Computed values

r²SCAN+rVV10 with HSE06 band edges run on tetragonal Cu₂S(101) deposited on tetragonal BaTiO₃(100) finished: valence band offset of Cu₂S with respect to BaTiO₃ = 0.566 eV, conduction band offset of Cu₂S with respect to BaTiO₃ = -1.40 eV
r²SCAN+rVV10 with HSE06 band edges run on rhombohedral MoS₂(0001) deposited on tetragonal SnO₂(100), coincidence cell 2 finished: valence band offset of MoS₂ with respect to SnO₂ = 3.02 eV, conduction band offset of MoS₂ with respect to SnO₂ = 1.58 eV
r²SCAN+rVV10 with HSE06 band edges run on P63/mmc WS2(0001) on Pnma MoO3(100) finished: valence band offset of WS₂ with respect to MoO₃ = 2.90 eV, conduction band offset of WS₂ with respect to MoO₃ = 1.20 eV
r²SCAN+rVV10 with HSE06 band edges run on hexagonal MoTe₂(0001) deposited on hexagonal BaAgSb(0001) finished: valence band offset of MoTe₂ with respect to BaAgSb = -1.25 eV, conduction band offset of MoTe₂ with respect to BaAgSb = -0.394 eV
r²SCAN+rVV10 with HSE06 band edges run on trigonal SrMg₂As₂(10-11) deposited on cubic GeTe(100) finished: valence band offset of SrMg₂As₂ with respect to GeTe = -0.706 eV, conduction band offset of SrMg₂As₂ with respect to GeTe = 0.870 eV
r²SCAN+rVV10 with HSE06 band edges run on cubic CaTe(100) deposited on cubic GeTe(100) finished: valence band offset of CaTe with respect to GeTe = -0.828 eV, conduction band offset of CaTe with respect to GeTe = 0.915 eV
r²SCAN+rVV10 with HSE06 band edges run on zinc-blende ZnTe(100) deposited on sodalite-type Ca₄Al₆O₁₃(100) finished: valence band offset of ZnTe with respect to Ca₄Al₆O₁₃ = 2.42 eV, conduction band offset of ZnTe with respect to Ca₄Al₆O₁₃ = -1.15 eV
r²SCAN+rVV10 with HSE06 band edges run on F-43m ZnSe(100) on P4mm BaTiO3(100), fit 2 finished: valence band offset of ZnSe with respect to BaTiO₃ = 1.74 eV, conduction band offset of ZnSe with respect to BaTiO₃ = 0.797 eV
r²SCAN+rVV10 with HSE06 band edges run on cubic GaP(100) deposited on orthorhombic NaAlF₄(010) finished: valence band offset of GaP with respect to NaAlF₄ = 5.40 eV, conduction band offset of GaP with respect to NaAlF₄ = -1.68 eV
r²SCAN+rVV10 with HSE06 band edges run on Pnma YScO3(100) on Cmc21 HfGeTe4(010) finished: valence band offset of YScO₃ with respect to HfGeTe₄ = -2.74 eV, conduction band offset of YScO₃ with respect to HfGeTe₄ = 2.91 eV
r²SCAN+rVV10 with HSE06 band edges run on cubic SrN₂O₆(100) deposited on tetragonal Ga₂AsP(001) [zincblende (100)] finished: valence band offset of SrN₂O₆ with respect to Ga₂AsP = -4.40 eV, conduction band offset of SrN₂O₆ with respect to Ga₂AsP = -0.375 eV
r²SCAN+rVV10 with HSE06 band edges run on I222 Ag2BaSnS4(001) on I41/a CaWO4(112) finished: valence band offset of Ag₂BaSnS₄ with respect to CaWO₄ = 3.70 eV, conduction band offset of Ag₂BaSnS₄ with respect to CaWO₄ = -0.556 eV
r²SCAN+rVV10 with HSE06 band edges run on P4/nmm LaSF(001) on P-3m1 CaI2(0001) finished: valence band offset of LaSF with respect to CaI₂ = 0.126 eV, conduction band offset of LaSF with respect to CaI₂ = -1.80 eV
r²SCAN+rVV10 with HSE06 band edges run on rock-salt TmN(100) deposited on cubic GaAs(110) (remark: 4f levels left out) finished: valence band offset of TmN with respect to GaAs = -0.131 eV, conduction band offset of TmN with respect to GaAs = -0.502 eV
r²SCAN+rVV10 with HSE06 band edges run on trigonal CaMg₂Bi₂(0001) deposited on zinc-blende ZnTe(110) finished: valence band offset of CaMg₂Bi₂ with respect to ZnTe = 0.988 eV, conduction band offset of CaMg₂Bi₂ with respect to ZnTe = -0.475 eV
r²SCAN+rVV10 with HSE06 band edges run on CsCl-type TlCl(110) deposited on cubic TlBr(110) finished: valence band offset of TlCl with respect to TlBr = -0.377 eV, conduction band offset of TlCl with respect to TlBr = 0.0381 eV
r²SCAN+rVV10 with HSE06 band edges run on anti-PbCl2-type Cs₂S(100) deposited on hexagonal GaN(11-20) finished: valence band offset of Cs₂S with respect to GaN = 0.559 eV, conduction band offset of Cs₂S with respect to GaN = 0.577 eV
r²SCAN+rVV10 with HSE06 band edges run on tetragonal InGaSb₂(100) [zincblende (110)] deposited on hexagonal BN(0001) finished: valence band offset of InGaSb₂ with respect to BN = 2.44 eV, conduction band offset of InGaSb₂ with respect to BN = -2.96 eV
r²SCAN+rVV10 with HSE06 band edges run on hexagonal Si₃N₄(10-10) deposited on rhombohedral RbLaS₂(0001) finished: valence band offset of Si₃N₄ with respect to RbLaS₂ = -2.55 eV, conduction band offset of Si₃N₄ with respect to RbLaS₂ = -0.191 eV
r²SCAN+rVV10 with HSE06 band edges run on tetragonal BaTiO₃(100) deposited on tetragonal BaZrN₂(001) finished: valence band offset of BaTiO₃ with respect to BaZrN₂ = -1.12 eV, conduction band offset of BaTiO₃ with respect to BaZrN₂ = 0.183 eV
r²SCAN+rVV10 with HSE06 band edges run on tetragonal BiOCl(001) deposited on orthorhombic Bi₂S₃(100) finished: valence band offset of BiOCl with respect to Bi₂S₃ = -2.15 eV, conduction band offset of BiOCl with respect to Bi₂S₃ = -0.412 eV
r²SCAN+rVV10 with HSE06 band edges run on trigonal CaMg₂N₂(0001) deposited on cubic HfO₂(111) finished: valence band offset of CaMg₂N₂ with respect to HfO₂ = 3.00 eV, conduction band offset of CaMg₂N₂ with respect to HfO₂ = 0.871 eV
r²SCAN+rVV10 with HSE06 band edges run on γ-Sr₂GeSe₄(100) deposited on cubic MgS(100) finished: valence band offset of Sr₂GeSe₄ with respect to MgS = 0.187 eV, conduction band offset of Sr₂GeSe₄ with respect to MgS = -1.01 eV
r²SCAN+rVV10 with HSE06 band edges run on orthorhombic InI(001) deposited on cubic GaAs(110) finished: valence band offset of InI with respect to GaAs = -0.482 eV, conduction band offset of InI with respect to GaAs = -0.371 eV
r²SCAN+rVV10 with HSE06 band edges run on P42/mnm TiO2(110) on C2/c Ta2O5(110) finished: valence band offset of TiO₂ with respect to Ta₂O₅ = -0.639 eV, conduction band offset of TiO₂ with respect to Ta₂O₅ = -1.95 eV
r²SCAN+rVV10 with HSE06 band edges run on Fm-3m GeTe(111) on F-43m InP(111)B, fit 3 finished: valence band offset of GeTe with respect to InP = 0.603 eV, conduction band offset of GeTe with respect to InP = -0.497 eV
r²SCAN+rVV10 with HSE06 band edges run on Ibam SiS2(010) on Fm-3m BaO(100) finished: valence band offset of SiS₂ with respect to BaO = -2.69 eV, conduction band offset of SiS₂ with respect to BaO = -2.04 eV
r²SCAN+rVV10 with HSE06 band edges run on Fm-3m Xe(110) on Cmc21 Mg2PN3(100) finished: valence band offset of Xe with respect to Mg₂PN₃ = -3.87 eV, conduction band offset of Xe with respect to Mg₂PN₃ = -2.05 eV
r²SCAN+rVV10 with HSE06 band edges run on orthorhombic K₂PtS₂(011) deposited on cubic GaAs(100) finished: valence band offset of K₂PtS₂ with respect to GaAs = -1.42 eV, conduction band offset of K₂PtS₂ with respect to GaAs = -0.326 eV
r²SCAN+rVV10 with HSE06 band edges run on I-42d MgGeAs2(100) on Fm-3m Li2Se(110) finished: valence band offset of MgGeAs₂ with respect to Li₂Se = 1.57 eV, conduction band offset of MgGeAs₂ with respect to Li₂Se = -0.597 eV
r²SCAN+rVV10 with HSE06 band edges run on orthorhombic Si₂N₂O(100) deposited on tetragonal SnO₂(101), coincidence cell 2 finished: valence band offset of Si₂N₂O with respect to SnO₂ = 0.964 eV, conduction band offset of Si₂N₂O with respect to SnO₂ = 4.76 eV
r²SCAN+rVV10 with HSE06 band edges run on trigonal Se(10-10) deposited on cubic InP(111)A, coincidence cell 2 finished: valence band offset of Se with respect to InP = 0.354 eV, conduction band offset of Se with respect to InP = 0.547 eV